* C₃₀H₁₀F₆N₂O₄S₂ in P2₁/c, at a pressure of 2 GPa: r2SCAN+D3(BJ) (remark: without LO-TO splitting) highest zone-center phonon 3263 cm⁻¹
* KInMo2O8 in P-3m1: r2SCAN-L theoretical band gap 4.35 eV
* cubic barium lead oxide in Pm3̄m: HSE06 (remark: doubtful: it includes the strain energy of another functional's geometry) formation energy -1.72 eV per atom
* MoRu₅Si₄ in P4/mmm: PBEsol lowest optical phonon at the zone centre (negative if imaginary) 55.68 cm⁻¹
* Ag9Zn in Pmmm: PET-MAD-S 1.6 (machine-learned potential) shear modulus (Hill average) 24.86 GPa, Young's modulus (Hill average) 67.90 GPa, Poisson's ratio (Hill average) 0.365, longitudinal speed of sound in a polycrystal 3.415 km/s, transverse speed of sound in a polycrystal 1.572 km/s, elastic Debye temperature 204.7 K
* MgLa₂FeO₆ in R3̄: HSE06 largest spin moment on one atom 1.943 μB
* V₄N in Pm3̄m, keeping the Mn₄N lattice: SevenNet-0 (machine-learned potential) shear modulus (Hill average) 71.62 GPa, Young's modulus (Hill average) 205.6 GPa, elastic constant C11 704.0 GPa, elastic constant C12 444.4 GPa, elastic constant C44 47.01 GPa, Poisson's ratio (Hill average) 0.435
* Zr4NbC4 in I4/m: HSE12s density of states within about 0.2 eV of the Fermi level 0.427 states/eV per atom, shear modulus (Hill average) 128.9 GPa, Young's modulus (Hill average) 320.4 GPa, elastic constant C11 409.2 GPa, elastic constant C12 76.12 GPa, elastic constant C13 137.0 GPa
* Ti₄SnS₁₀ in C2/m, (001) biaxial strain, ε = +2.4%: r2SCAN+D3(BJ) volume 20.7 Å³ per atom
* BaCr2O5 in Pmmn, +4.5% uniaxial strain along [001]: PBEsol magnetic moment 0.00 μB per atom
* CsAlAsH in P3m1, (0001) biaxial strain, ε = +0.8%: PET-OMat-S+D3(BJ) (machine-learned potential) energy relative to the unstrained cell 0.786 meV/atom, mean in-plane stress, positive in tension 0.630 GPa
* Ti₅Ta in P6̄2m, -2.4% [0001] uniaxial strain: PET-OMAD-S (machine-learned potential) volume 16.7 Å³ per atom